{"formula": "amorphous In-Ga-O with In:Ga = 1:1", "case": "O atom (bonded to 1 In and 2 Ga at 1.83 to 2.05 Å), pristine, quenched model 8", "xc": "HSE06 on r2SCAN geometries", "remark": "such values missed their lab check; a learned potential made the glass", "¹⁷O QCC (C_Q) [MHz]": 4.75}
{"formula": "nitrogen substituting for oxygen near the interface of amorphous HfO2 on amorphous InGaZn4O7", "case": "within non-crystalline InGaZn4O7, 0.5 Å from interface no. 1", "xc": "HISS", "remark": "one site in one model; a metastable level in HSE06; the glass itself may hold the carrier; the defect moves or rebonds away from this site; its depth differs with its charge; the same calculation in HSE06 missed its lab check", "thermodynamic transition level ε(+3/+2) relative to the valence band maximum of amorphous InGaZn4O7 [eV]": 2.99}
{"formula": "zirconium", "sg": "#194", "case": "Sb diffusing by the vacancy mechanism, substitutional on the Zr site, paired with V_Zr", "xc": "DFT (r2SCAN)", "remark": "not checked against measurements", "E_m in the (001) plane [eV]": 1.07, "upper-bound activation energy for migration in three dimensions [eV]": 1.39, "energy of the highest solute–vacancy exchange transition state above the lowest-energy solute–vacancy pair [eV]": 1.07, "E_b(solute–vacancy), with E_b > 0 for attraction [eV]": 0.26}
{"formula": "fluorinated α-Al2O3(0001) with 10.2 F/nm²", "case": "reaction Al* + F* + SiCl4(g) → AlCl* + SiFCl3(g) at a top Al atom (originally bonded to 3 F and 3 O), rebuilt surface, 1.37 nm² simulation cell", "xc": "rev-vdW-DF2//r2SCAN+rVV10", "remark": "not checked against measurements; the surface has many rebuilt forms, and lower ones may exist", "reaction energy for uptake of the ligand [eV]": -0.45}